Calculated properties

crystal & case & method & remark & ΔE$_a$,app (covered − clean), with gas-phase reference states [eV] \\
\hline
HCOOH* → HCOO* + H* on Ru(10-15) with 1.2 2,4-dimethylpentadienyl ligands per nm² preadsorbed & 1.69 nm² cell, dmpd: 2,4-dimethylpentadienyl & optB88-vdW//rev-vdW-DF2 & the same calculation in rev-vdW-DF2 missed its lab check on clean surfaces' barriers; the clean surface's cell may differ in width & -0.06 \\
SiH$_3$Cl* → SiH$_2$Cl* + H* on O-precovered, Si-terminated Mo$_3$Si(110) (17.0 O/nm²) & cell cross-section 1.35 nm^2 & optB88-vdW//rev-vdW-DF2 & the same calculation in rev-vdW-DF2 missed its lab check on clean surfaces' barriers; the layer has a lower arrangement that the search missed; the surface itself rearranges; counts from the reactant's rearranged layer; the top may be too high, as its layer is in a higher form than the reactant's; the search may have missed a lower arrangement of the layer; may include a further rebuilding of the surface; only an estimate, as no saddle converged; it binds differently on the clean surface & 5.17 \\
the reaction Rh(acac)(CO)2* → Rh(acac)(CO)* + CO* on Rh(211) precovered with 4.5 Si per nm² & 1.78 nm² cell, acac: acetylacetonate & RPBE//rev-vdW-DF2 & it binds differently on the clean surface & 1.72 \\
elementary step MoCl$_5$* → MoCl$_4$* + Cl* on CH$_3$-covered Mo(321) with 7.2 preadsorbed CH$_3$ per nm² & cell cross-section 1.11 nm^2 & rev-vdW-DF2 & this method missed its lab check on clean surfaces' barriers; the layer rearranges into a higher form than its reference, and a lower one may exist; the search may have missed a lower arrangement of the layer; the clean surface's value is doubtful & 4.50 \\
reaction Ti(N(CH3)2)4* → Ti(CH3NCH2)(N(CH3)2)3* + H* on Si-terminated C54-TiSi2(111) precovered with 7.7 CH3 per nm² & cell cross-section 1.82 nm^2 & RPBE//rev-vdW-DF2 & the surface itself rearranges; it binds differently on the clean surface & 0.80 \\
Ir(CH$_2$CHCH$_2$)$_3$* → Ir(CH$_2$CHCH$_2$)$_2$* + CH$_2$CHCH$_2$* on Ir(111) with 3.1 CH$_2$CHCH$_2$/nm² preadsorbed & cell cross-section 1.61 nm^2 & r2SCAN+rVV10//rev-vdW-DF2 & the same calculation in rev-vdW-DF2 missed its lab check on clean surfaces' barriers; the clean surface's value is doubtful; it binds differently on the clean surface & 1.05 \\
SiH$_2$Cl$_2$(ads) → SiH$_2$Cl(ads) + Cl(ads) over Si-precovered (14.4 per nm²) Ru/Si-terminated RuSi(110) of the CsCl type & cell cross-section 0.97 nm^2 & RPBE//rev-vdW-DF2 & it binds differently on the clean surface & 1.20 \\
the reaction HCl* → Cl* + H* on Ni-terminated δ-Ni2Si(100) (axes b < a < c) precovered with 5.7 Cl per nm² & 1.05 nm² cell & r2SCAN+rVV10//rev-vdW-DF2 & the same calculation in rev-vdW-DF2 missed its lab check on clean surfaces' barriers; the clean surface's value is doubtful & -0.03 \\
SiHCl$_3$* → SiCl$_3$* + H* on Ni/Si-terminated NiSi(111) with 1.9 acac per nm² & 1.54 nm² cell, acac: acetylacetonate & RPBE//rev-vdW-DF2 & the clean surface's cell may differ in width & 0.50 \\
reaction Ni(CO)$_4$* → Ni(CO)$_3$* + CO* on Al/Ni-terminated NiAl(110) precovered with 10.7 H per nm² & cell cross-section 0.94 nm^2 & r2SCAN+rVV10//rev-vdW-DF2 & the same calculation in rev-vdW-DF2 missed its lab check on clean surfaces' barriers; the saddle has no imaginary mode on a rigid slab; the layer rearranges into a higher form than its reference, and a lower one may exist; the clean surface was searched harder than the layer; the clean surface's value is doubtful & 1.54 \\
Si$_2$H$_6$* → SiH$_3$SiH$_2$* + H* over Si-terminated NiSi$_2$(111) in the presence of 7.8 CO per nm² & cell cross-section 1.15 nm^2 & RPBE//rev-vdW-DF2 & the layer has a lower arrangement that the search missed; the surface itself rearranges; counts from the reactant's rearranged layer; the top may be too high, as its layer is in a higher form than the reactant's; the layer is metastable; only an estimate, as no saddle converged & 0.28 \\
reaction Si2H6* + F* → SiH3SiH2* + HF* on Si-terminated MnP-type RhSi(011) (axes b < a < c) precovered with 10.1 F per nm² & cell cross-section 1.58 nm^2 & r2SCAN+rVV10//rev-vdW-DF2 & the same calculation in rev-vdW-DF2 missed its lab check on clean surfaces' barriers; the layer has a lower arrangement that the search missed; the barrier may be too high, as the path starts above the reactants' lowest state; the surface itself rearranges; the layer rearranges into a lower form than its reference; may include a further rebuilding of the surface; a lower path, on which other bonds change too, may exist; the clean surface was searched harder than the layer; the clean surface's value is doubtful & 2.23 \\
reaction SiH$_3$N(CH$_3$)$_2$* → SiH$_2$N(CH$_3$)$_2$* + H* on Co/Si-terminated CoSi(100) precovered with 1.9 (Cp) per nm² & cell cross-section 1.56 nm^2 & rev-vdW-DF2 & this method missed its lab check on clean surfaces' barriers; the clean surface's cell may differ in width & 0.14 \\